First-principles data

cubic diamond (C), Sn–Mg complex (Sn_C–Mg_C), charge -1, spin 1/2, about C1 symmetry, nucleus: C with 4 C at 1.47 to 1.57 Å, 2.38 Å from the atom with the most spin by r2SCAN on HSE06 geometries (remark: in a test radical the isotropic part was over 25% off the all-electron value) => isotropic HFCC for ¹³C 18.1 MHz, axial component b of the carbon-13 hyperfine tensor (A∥ = a + 2b) 1.31 MHz
4H-SiC, Sc–C complex (Sc_Si–C_Si), 4H polytype, charge 0, spin 1/2, on the hexagonal site of Si and the quasi-cubic site of Si, about Cs symmetry, nucleus: C with 1 C at 1.41 Å, 2 Si at 1.91 Å and 1 Sc at 2.23 Å, 3.31 Å from the atom with the most spin by r2SCAN on HSE06 geometries (remark: in a test radical the isotropic part was over 25% off the all-electron value) => isotropic HFCC for ¹³C 10.6 MHz, axial component b of the carbon-13 hyperfine tensor (A∥ = a + 2b) 6.54 MHz